Simulation summary

- HfZrPd2Cu2Al2 in P-4m2, neutral Al-on-Cu antisite, 32-atom cell, from the pure elements: hybrid DFT (HSE06) (remark: doubtful: it includes the strain energy of another functional's geometry) ΔEf -0.08 eV